Ti5Rh3 (space group P4/mmm, no. 123) was studied in DFT-r2SCAN, where its ratio of absorption cross-section to particle volume for a small sphere suspended in water at wavelengths of 400 to 700 nm equals 12 μm²/μm³ and its ratio of absorption cross-section to particle volume for a small sphere suspended in water at wavelengths of 700 to 1350 nm equals 4.2 μm²/μm³. ThB2C (space group R-3m, no. 166) was studied in DFT-r2SCAN, where its ratio of absorption cross-section to particle volume for a small sphere suspended in water at wavelengths of 400 to 700 nm equals 14 μm²/μm³ and its ratio of absorption cross-section to particle volume for a small sphere suspended in water at wavelengths of 700 to 1350 nm equals 5.7 μm²/μm³. HfCuAl5 (space group P4/mmm, no. 123) was studied in DFT-r2SCAN, where its ratio of absorption cross-section to particle volume for a small sphere suspended in water at wavelengths of 400 to 700 nm equals 13 μm²/μm³ and its ratio of absorption cross-section to particle volume for a small sphere suspended in water at wavelengths of 700 to 1350 nm equals 4.8 μm²/μm³. Within DFT-r2SCAN, La2AuAl7 (space group P4mm) is found to have a ratio of absorption cross-section to particle volume for a small sphere suspended in water at wavelengths of 400 to 700 nm of 12 μm²/μm³ and a ratio of absorption cross-section to particle volume for a small sphere suspended in water at wavelengths of 700 to 1350 nm of 4.1 μm²/μm³. Within DFT-r2SCAN, RuB (space group P-6m2, no. 187) is found to have a ratio of absorption cross-section to particle volume for a small sphere suspended in water at wavelengths of 400 to 700 nm of 13 μm²/μm³ and a ratio of absorption cross-section to particle volume for a small sphere suspended in water at wavelengths of 700 to 1350 nm of 6.1 μm²/μm³. Within DFT-r2SCAN, CaZn10Al2 (space group Fmmm, no. 69) is found to have a ratio of absorption cross-section to particle volume for a small sphere suspended in water at wavelengths of 400 to 700 nm of 7.0 μm²/μm³ and a ratio of absorption cross-section to particle volume for a small sphere suspended in water at wavelengths of 700 to 1350 nm of 2.3 μm²/μm³. Within DFT-r2SCAN, Rh2Zn2Al7 (space group C2/m, no. 12) is found to have a ratio of absorption cross-section to particle volume for a small sphere suspended in water at wavelengths of 400 to 700 nm of 10 μm²/μm³ and a ratio of absorption cross-section to particle volume for a small sphere suspended in water at wavelengths of 700 to 1350 nm of 3.4 μm²/μm³. Within DFT-r2SCAN, Ta2WZn (space group P4/mmm, no. 123) is found to have a ratio of absorption cross-section to particle volume for a small sphere suspended in water at wavelengths of 400 to 700 nm of 10 μm²/μm³ and a ratio of absorption cross-section to particle volume for a small sphere suspended in water at wavelengths of 700 to 1350 nm of 3.1 μm²/μm³. MgZn17In (space group R3m, no. 160) was studied in DFT-r2SCAN, where its ratio of absorption cross-section to particle volume for a small sphere suspended in water at wavelengths of 400 to 700 nm equals 5.5 μm²/μm³ and its ratio of absorption cross-section to particle volume for a small sphere suspended in water at wavelengths of 700 to 1350 nm equals 1.4 μm²/μm³. Mg2GaGe (space group Amm2) was studied in DFT-r2SCAN, where its ratio of absorption cross-section to particle volume for a small sphere suspended in water at wavelengths of 400 to 700 nm equals 5.7 μm²/μm³ and its ratio of absorption cross-section to particle volume for a small sphere suspended in water at wavelengths of 700 to 1350 nm equals 6.3 μm²/μm³. Within DFT-r2SCAN, NbRu3Ga2 (space group P4/mmm, no. 123) is found to have a ratio of absorption cross-section to particle volume for a small sphere suspended in water at wavelengths of 400 to 700 nm of 8.1 μm²/μm³ and a ratio of absorption cross-section to particle volume for a small sphere suspended in water at wavelengths of 700 to 1350 nm of 4.5 μm²/μm³. Within DFT-r2SCAN, Ca4Al3Ge (space group Pmm2) is found to have a ratio of absorption cross-section to particle volume for a small sphere suspended in water at wavelengths of 400 to 700 nm of 23 μm²/μm³ and a ratio of absorption cross-section to particle volume for a small sphere suspended in water at wavelengths of 700 to 1350 nm of 7.3 μm²/μm³.